Within r²SCAN, for the best-conducting or the mean polarisation, V3GaC2 (space group P63/mmc) (remark: above a zero of ε1 at 1.06 eV that is too damped to count) is found to have a lowest plasmon excitation energy (polarization-averaged or polarized along the best-conducting direction) of 13.34 eV.